Simulation summary

As measured, BeO (P63mc) has a density of 3.02 g/cm³ (bromellite) and a cohesive energy of 6.07 eV per atom (atomization enthalpy at 298 K, from measured heats, thermochemical cycle). With r²SCAN, we obtain for wurtzite BeO (P63mc) a density of 3.03 g/cm³, an energy above competing phases of -2964 meV/atom and a cohesive energy of 6.30 eV/atom.
Calculations on PtAl4Ge5 (Pmma) with r²SCAN yield a formation energy of -0.29 eV/atom.